According to r2SCAN+D3(BJ)-ATM, ZrTa₂C₃ in P2₁/m, #11 has a theoretical bandgap energy of 0.00 eV.